## HfO2 on Ge(001), Ge atom (bonded to 2 O at 1.76 to 1.82 Å and 2 Ge at 2.41 to 2.52 Å; 0.5 Å into the Ge from the interface) in a stack
PBEsol ΔSCF on HSE06 geometries results
remark: atoms' shifts narrowly missed their lab check; one small model of the interface
Ge 2p CLS vs. mean BE inside the Ge: 0.73 eV
initial-state shift ΔE_B of the Ge 2p level relative to its mean in the interior of the germanium: 0.18 eV
Ge 2p final-state shift vs. the mean BE inside the Ge layer: 0.55 eV

## CHC* + O* -> C2* + OH* on Ir (111)
r2SCAN+rVV10//rev-vdW-DF2 results
remark: not checked against measurements
reaction energy relative to isolated adsorbed species, without coadsorbate interactions: 0.94 eV

## HfO2 in Pca21, interstitial W
DFT (r2SCAN) results
remark: the spin is unsure; a lower state may be missing
number of unpaired spins in charge state 0: 0.0
local magnetic moment on the W atom in charge state +5, within its PAW sphere: 0.64 μB
local magnetic moment on the W atom in charge state +4, within its PAW sphere: 1.35 μB
local magnetic moment on the W atom in charge state +3, within its PAW sphere: 2.03 μB
local magnetic moment on the W atom in charge state +1, within its PAW sphere: 0.71 μB

## (110) twin domain boundary in β-Ga2O3
DFT (r2SCAN) results
remark: not checked against measurements; a lower structure may exist
work of separation per unit area: 1.78 J/m²

## amorphous In-Ga-Zn oxide (In:Ga:Zn = 2:2:1), In atom (bonded to 5 O; to 6 O without the defect; 2.80 Å from the defect) at interstitial H (charge -1; as a hydroxyl; nearest metals In at 2.5 Å, In at 2.7 Å, Ga at 2.8 Å, In at 2.8 Å and In at 2.9 Å)
HSE06 on r2SCAN geometries results
remark: such values missed their lab check, which had only other elements; a learned potential made the glass; metals trap two of the electrons, and in HSE06 such forms are almost never as stable as charge +1
nuclear quadrupole interaction constant C_Q(¹¹⁵In): 327 MHz

## Si-doped monoclinic HfO2 (P21/c) with 6.25% of cation sites substituted, epitaxially strained to the (001) plane of the polar phase at -3% biaxial strain, in its own lowest-energy orientation, single Hf30Si2O64 SQS
DFT (r2SCAN) results
remark: not checked against measurements
mean strain-clamped static permittivity, electronic plus ionic: 18.0
clamped static out-of-plane κ for the long axis along the film normal and the 2-fold axis in the film plane: 15.4
average ion-clamped dielectric constant ε_∞: 4.52
lowest eigenvalue of the clamped static dielectric tensor: 15.2
intermediate principal static κ at fixed strain: 18.7
highest principal static relative permittivity at constant strain: 20.1

## Mo(110), with half a layer of O in threefold hollows (2×1), Ta atom (bonded to 5 Cl, and to O of the surface) of intact adsorbed TaCl5, coverage 0.89 per nm²
PBEsol ΔSCF on r2SCAN+rVV10 geometries results
remark: not checked against measurements; at best metastable, as a reacted form is lower; less sure for a transition metal in a compound
XPS chemical shift of Ta 4f7/2 vs. Ta bonded to 5 Cl in TaCl5(g) (adsorbate-free surface work function added): -3.17 eV

## theta-aluminum oxide, vacancy–fluorine defect pair (V_Al–F_O), ground-state configuration in each charge state
DD-r2SCAN results
remark: not checked against measurements
relaxation volume ΔV_rel of the -2 charge state, Fermi energy at the valence band edge: -2.6 Å3
relaxation volume at charge -2, Fermi level at the bottom of the conduction band: -17.1 Å3
slope of defect formation energy vs. (001) biaxial tensile strain, charge state -2, Fermi level at VBM: 240 meV/%
dE_f/dε (uniaxial stress ∥ [100], tensile ε > 0, q = -2, E_F = E_VBM): -46 meV/%

## shorted metal-ferroelectric-metal structure of Pca2_1 HfO2(001) with N-terminated TaN(111) as top and bottom electrodes, 8 cation planes thick, rock-salt TaN strained to fit the film, abrupt single-domain model, polarization counted from cubic fluorite, at the interface that the polarization points away from
r2SCAN+rVV10 results
remark: not checked against measurements; an electrode reconstructed
film–electrode spacing, measured from the outermost cations to the first electrode plane: 3.79 Å
electrode rumpling (first atomic layer): 0.21 Å
areal charge density σ of the nearer electrode half from Bader analysis: 2.67 e/nm²
average net Bader charge of the outermost O in the film: -1.29 e
maximum height of the film's O atoms above its outermost cation plane: 1.32 Å

## layered hexagonal (held flat) Al0.67Sc0.33N with Ga on 8.33% of the cation sites, clamped to the wurtzite phase's (0001) plane at -2% biaxial strain, one quasi-random Al28Sc16Ga4N48 cell
DFT (r2SCAN) results
remark: not checked against measurements
ΔE relative to the wurtzite film: 401.4 meV per formula unit

## S substituting for Rh at the Σ3 (112)[1-10] symmetric tilt grain boundary in RhAl with the CsCl structure, solute concentration at the boundary of 1 atom/0.87 nm²
DFT (r2SCAN) results
remark: not checked against measurements
ΔW_sep per solute atom (Rice-Wang), solute at the most stable site of either fracture surface, negative for embrittlement: -3.21 eV
change in work of separation per unit area (solute at its most stable site on either fracture surface): -0.59 J/m²
surface binding energy of the solute with respect to a substitutional site in bulk RhAl, most stable site on either fracture surface, negative for binding: -4.77 eV

## amorphous indium gallium zinc oxide with an atomic ratio of In:Ga:Zn = 2:3:1, H atom (neighbours Ga at 1.54 Å (which has 3 O), Ga at 1.92 Å (4 O); nearest O at 2.38 and 2.50 Å) at interstitial H (charge -1; as H on metal; nearest metals Ga at 1.5 Å, Ga at 1.9 Å, Ga at 3.1 Å, Ga at 3.6 Å and In at 3.8 Å)
HSE06 on r2SCAN geometries results
remark: such values missed their lab check, which had only other elements; a learned potential made the glass; usually not the lowest form at this charge; includes a lasting rearrangement of the glass
C_Q (e²qQ/h) of ²H: 0.097 MHz
asymmetry parameter of the nuclear quadrupole interaction: 0.17

## HI_ads → H_ads + I_ads on TiN(100), N/Ti-terminated
harmonic transition-state theory on RPBE//rev-vdW-DF2 results
remark: the saddle is mainly another motion than the bond's breaking
log10(k_rev/s⁻¹) at 300 °C, per site at unit coverages: 2.2
log10 of the fraction of gas-phase collisions with the surface that lead to reaction at 300 °C: -2.5

## layered Ruddlesden-Popper perovskite Sr4Ti3O10, (001) film at -2% biaxial strain, space group Cmce
r2SCAN+rVV10 results
remark: not checked against measurements
avg. bond distance for Sr: 2.674 Å
shortest Sr–X bond (X = any bonded atom): 2.494 Å
ECN of Sr: 10.0
largest deviation of Sr from its ideal lattice site: 0.04 Å
avg. bond distance for Ti: 1.936 Å
shortest Ti–X bond (X = any bonded atom): 1.911 Å

## amorphous SiO2 with 4.1 OH/nm², reaction [C2F3O2]* + Hf(NMe2)4 → NMe2* + [C2F3O2]Hf(NMe2)3 (Hf(NMe2)4 = tetrakis(dimethylamido)hafnium) at a full inhibitor layer of CF3COOH (bound by CF3COOH + OH* → C2O2F3* + H2O; 3.4 per nm²), surface cell area 1.45 nm², p = 10 Pa
transition-state theory on rev-vdW-DF2//r2SCAN+rVV10 results
remark: not checked against measurements; a higher saddle may lie on the way; from a constrained structure, not a true saddle; one patch of a glass that a learned potential made; the slab has a lower form; with estimated vibrations
Arrhenius activation energy for reaction from the adsorbed state (250 °C): 0.13 eV
log k (base 10, k in s⁻¹) for the surface reaction from the adsorbed state at 250 °C: 11.9
log10 of the reactive sticking coefficient at 250 °C: -7.9

## a bilayer of MoSSe (Se-Mo-S from the bottom) on MoSe2 in AbA BcB stacking, sites lettered from the bottom, anions in capitals, strained to a common lattice
optB86b-vdW results
remark: not checked against measurements
valence band edge referenced to the upper vacuum level: -6.027 eV
conduction band minimum relative to the top vacuum level: -4.843 eV

## gas-phase reaction [Ag(OtBu)]2 → 2 Ag(OtBu)
ωB97M-V//PBE0-D3(BJ) results
remark: not checked against measurements
enthalpy of dissociation at 298 K: 191.1 kJ mol⁻¹
ΔG (298 K, 1 bar): 137 kJ mol⁻¹
ΔG (500 K, 1 bar): 97 kJ mol⁻¹
ΔG (700 K, 1 bar): 57 kJ mol⁻¹

## a shorted capacitor of wurtzite Al0.67Sc0.33N (0001) between Al(111) electrodes, 8 cation planes thick, ordered alloy with zigzag chains of the rarer cation, fcc Al strained to fit the film, abrupt single-domain model, with 1 N added for each outermost cation at its top interface, polarized toward the top interface
PBEsol on r2SCAN+rVV10 geometries results
remark: the same calculation in HSE06 missed its lab check; an electrode reconstructed; a band edge is near the Fermi level in r2SCAN+rVV10, so carriers may spill into the film
electron Schottky barrier height with polarization pointing away from the interface: 0.51 eV
electron Schottky barrier height with polarization pointing toward the interface: -0.11 eV
p-type Schottky barrier with polarisation pointing away from the interface: 2.17 eV
depth of the valence-band maximum below the electrode Fermi level (P toward the interface): 2.79 eV

## the gas-phase oxidative addition Ir(acac)(cod) + Si2H6 → Ir(SiH3)2(acac)(cod), acac: acetylacetonate, cod: 1,5-cyclooctadiene
ωB97M-V//ωB97X-D3(BJ) results
Eckart tunneling correction factor for the highest transition state at 100 °C: 1
Eckart tunneling correction factor for the highest transition state at 200 °C: 1
Eckart tunneling correction factor for the highest transition state at 300 °C: 1
Eckart tunneling correction factor for the highest transition state at 400 °C: 1

## 4H-silicon carbide, silicon-site tungsten (W_Si), 4H polytype, charge 0, spin 1, on the quasi-cubic site of Si, about C3v symmetry, nucleus: W with 4 C at 2.02 to 2.07 Å, part of the defect and with the most spin
hybrid DFT (HSE06) results
remark: transition-metal guests' couplings missed their lab check; the orbital term is left out, and may be large; the isotropic part lacks core polarization; in a test radical the isotropic part was over 25% off the all-electron value
anisotropic ¹⁸³W hyperfine coupling constant b (A∥ = a + 2b): 4.49 MHz

## amorphous In2O3, In atom (with a share of the trapped electrons; neighbours O at 2.01, 2.15 and 2.17 Å; nearest metal In at 2.73 Å; 5.79 Å from the defect) at interstitial H (charge -1; as a hydroxyl; nearest metals In at 2.6 Å, In at 2.7 Å, In at 2.8 Å, In at 2.9 Å and In at 3.0 Å)
DFT (r2SCAN) results
remark: such values missed their lab check, which had only other elements; a learned potential made the glass; metals trap two of the electrons, and in HSE06 such forms are almost never as stable as charge +1; includes a lasting rearrangement of the glass; the sign means little, as η is near 1
nuclear quadrupole interaction constant C_Q(¹¹⁵In): 342 MHz
asymmetry parameter of the nuclear quadrupole interaction: 0.98

## single Ag atom on freestanding 1H-MoSe2 monolayer with an Se divacancy formed by removing the top and bottom Se atoms of one column, TS for passing through the sheet
r2SCAN+rVV10 results
out-of-plane distance from the center plane of the sheet: 0.00 Å
Bader charge of Ag: -0.26 e
Hirshfeld magnetic moment of Ag: 0.03 μB
net spin moment: 1 μB
closest Ag–Mo distance: 2.59 Å
sheet deformation energy: 3.56 eV

## Ca-Hf co-doped wurtzite AlN with 8.33% Ca and 8.33% Hf on the cation sites, (0001) film, ε_xx = ε_yy = 0%, single SQS cell (Al40Ca4Hf4N48)
DFT (r2SCAN) results
remark: the same calculation in r2SCAN+rVV10 missed its lab check
thickness coupling coefficient kt²: 9.0 %

## α-aluminium fluoride in R-3c, No. 167, silicon interstitial (Si_i), Δμ_i = 0 for all elements, relative to the elemental phases
hybrid DFT (HSE06) results
remark: a lower state may be missing; not checked against measurements
defect formation energy E^f for a mid-gap Fermi level: 4.93 eV
most stable charge state with the Fermi level at midgap: 2 e
formation energy at the VBM for charge state +2: -5.60 eV
formation energy at the VBM for charge state 0: 7.05 eV
formation energy at the VBM for charge state -1: 15.73 eV
formation energy at the VBM for charge state -2: 25.21 eV

## Ir substituted at the Ta position in non-crystalline Ni50Ta50, unweighted average over sites
RPBE on r2SCAN geometries results
remark: not checked against measurements; a learned potential made the glass; only 2 sites gave a value
ΔE_sub, reference: bulk Ir, bulk Ta: -1.05 eV

## a-InGaZnO4 at a low density of 5.24 g/cm³, metal atom (of those within 4 Å) whose 1s level changes most at an O vacancy (charge +2)
LAK ΔSCF on r2SCAN geometries results
remark: not checked against measurements; a learned potential made the glass; some sites aren't minima in HSE06; most sites include a lasting rearrangement of the glass
1σ of the Zn 2p CLS (N = 20 sites with Zn as that atom): 0.53 eV

## diamond cubic silicon in Fd-3m, No. 227, chlorine–carbon defect pair (Cl_i–C_Si), charge -1, Cs but nearly C3v symmetry, local vibrational mode: the highest of 3
DFT (r2SCAN) results
ω_harm: 725 cm-1
harmonic vibrational frequency (64-site supercell, single k-point): 715 cm-1
harmonic vibrational wavenumber after ¹²C → ¹³C isotopic substitution of the defect's C: 702 cm-1

## amorphous indium gallium zinc oxide with an atomic ratio of In:Ga:Zn = 4:1:1, Zn atom (bonded to 4 O; 2.80 Å from the defect) at an O vacancy holding one H (charge +1; as H on metal; the missing O was bonded to 3 In and 1 Ga; nearest metals In at 2.2 Å, In at 2.3 Å, Zn at 2.8 Å, In at 2.8 Å and Ga at 3.3 Å)
HSE06 on r2SCAN geometries results
remark: such values missed their lab check; a learned potential made the glass
⁶⁷Zn quadrupolar coupling constant C_Q: 40.9 MHz

## Ge in Fd-3m, Al on Ge's site at the coherent twin boundary on (111), charge 0, with its carrier, as in a heavily doped crystal, relative to its site in the bulk
r2SCAN (VASP) results
remark: not checked against measurements
site energy at 1.2 Å from the fault center (hexagonal stacking): -0.009 eV
E_seg (cubic stacking, 2.1 Å from the fault midplane): -0.007 eV
E_seg (cubic stacking, 4.5 Å from the fault midplane): -0.006 eV
E_seg (cubic stacking, 5.3 Å from the fault midplane): -0.001 eV

## amorphous indium gallium zinc oxide with an atomic ratio of In:Ga:Zn = 1:1:2, O atom (neighbours Zn at 1.81 Å (which has 3 O), Zn at 1.97 Å (4 O), In at 2.08 Å (4 O); 3.97 Å from the defect) at an O vacancy holding one H (charge 0; as H on metal; the missing O was bonded to 3 In and 1 Zn; nearest metals Zn at 1.9 Å, In at 2.2 Å, In at 2.8 Å, In at 3.4 Å and Zn at 3.8 Å)
LAK on r2SCAN geometries results
remark: not checked against measurements; a learned potential made the glass; this form is never the stable one in HSE06
¹⁷O a_iso: -55.5 MHz
oxygen-17 principal hyperfine parameter A of smallest magnitude: -35.0 MHz
principal ¹⁷O HFCC (middle in magnitude): -35.0 MHz
largest-magnitude principal value of the ¹⁷O hyperfine tensor: -96.5 MHz

## clean (0001) surface of ruthenium, C atom (bonded to 2 C, and to 3 Ru of the surface; one of 2 alike) of intact adsorbed 3-hexyne, adsorption density 0.99 nm⁻²
RPBE ΔSCF on r2SCAN+rVV10 geometries results
remark: its lab check passed, but had no case like this
C 1s core-level binding energy (CLBE, Fermi-level reference, aligned to one measured peak): 284.06 eV

## neutral Cs atom interacting with a neutral W atom in vacuum, lowest electronic state found, unrestricted calculation
scalar-relativistic r2SCAN results
⟨S^2⟩ at 0.9 Å separation: 0.76
⟨S^2⟩ at 1 Å separation: 0.76
⟨S^2⟩ at 1.1 Å separation: 0.76
⟨S^2⟩ at 1.2 Å separation: 3.76
⟨S^2⟩ at 1.3 Å separation: 3.77
⟨S^2⟩ at 1.4 Å separation: 3.76